DFT results

LAK on r²SCAN geometries gives a Ga atom (bonded to 4 O; 3.08 Å from the defect) at interstitial H (charge -1; as H on metal; nearest metals Ga at 1.6 Å, Ga at 2.7 Å, Zn at 3.0 Å, Zn at 3.0 Å and Ga at 3.1 Å) in amorphous gallium zinc oxide with an atomic Ga:Zn ratio of 2:1 (remark: such values missed their lab check; a learned potential made the glass; usually not the lowest form at this charge) a ⁷¹Ga NMR quadrupolar coupling parameter C_Q of -19.8 MHz.

HSE06 on r²SCAN geometries predicts that a Ga atom (bonded to 5 O; 3.54 Å from the defect) at an O vacancy holding two H (charge 0; as two H on metals; the missing O was bonded to 3 Ga; nearest metals Ga at 1.8 Å, Ga at 2.1 Å, Ga at 2.2 Å, Ga at 3.1 Å and Zn at 3.4 Å) in amorphous gallium zinc oxide with an atomic Ga:Zn ratio of 5:1 (remark: such values missed their lab check; a learned potential made the glass) has a ⁷¹Ga NMR quadrupolar coupling parameter C_Q of 10.8 MHz.

HSE06 on r²SCAN geometries gives a Ga atom (bonded to 5 O at 1.86 to 1.98 Å) (the lower in coupling of 2 such) in amorphous indium gallium oxide with an atomic In:Ga ratio of 1:5 (defect-free, quenched sample 7) (remark: such values missed their lab check; a learned potential made the glass) a ⁷¹Ga NMR quadrupolar coupling parameter C_Q of -16.8 MHz.

r2SCAN predicts that a Ga atom (bonded to 4 O; 3.59 Å from the defect) at interstitial H (charge -1; as a hydroxyl; nearest metals Ga at 2.4 Å, In at 2.8 Å, Ga at 2.9 Å, Ga at 3.1 Å and Ga at 3.4 Å) in amorphous indium gallium oxide with an atomic In:Ga ratio of 1:2 (remark: such values missed their lab check; a learned potential made the glass; metals trap two of the electrons, and in HSE06 such forms are almost never as stable as charge +1) has a ⁷¹Ga NMR quadrupolar coupling parameter C_Q of 26.6 MHz and an electric-field-gradient (EFG) asymmetry η of 0.59.

LAK on r²SCAN geometries predicts that a Ga atom (neighbours O at 1.86, 1.87, 1.90, 1.91 and 2.22 Å; nearest metal Ga at 2.86 Å; 3.27 Å from the defect) at an O vacancy (charge +2; the missing O was bonded to 3 Ga; nearest metals Ga at 1.8 Å, Ga at 2.1 Å, Ga at 2.4 Å, Ga at 2.8 Å and Ga at 3.3 Å) in amorphous Ga2O3 (remark: such values missed their lab check; a learned potential made the glass; the structure isn't a minimum in HSE06; includes a lasting rearrangement of the glass) has a ⁷¹Ga NMR quadrupolar coupling parameter C_Q of 15.4 MHz and an electric-field-gradient (EFG) asymmetry η of 0.22.

r2SCAN gives a Ga atom (bonded to 5 O; to 4 O without the defect; 3.27 Å from the defect) at interstitial H (charge -1; as a hydroxyl; nearest metals Ga at 2.4 Å, Ga at 2.7 Å, In at 2.8 Å, In at 3.0 Å and Ga at 3.1 Å) in amorphous In-Ga-Zn oxide (In:Ga:Zn = 1:4:1) (remark: such values missed their lab check; a learned potential made the glass; metals trap two of the electrons, and in HSE06 such forms are almost never as stable as charge +1; the sign means little, as η is near 1) a ⁷¹Ga NMR quadrupolar coupling parameter C_Q of -16.1 MHz and an electric-field-gradient (EFG) asymmetry η of 0.97.